formula	symmetry	method	lattice constant a [Å]	lattice constant c [Å]	density [g/cm³]	mean distance to the nearest neighbour [Å]	shortest distance between two atoms [Å]
TiPtNiZn	No. 119	r2SCAN	3.849	7.297	11.27	2.652	2.652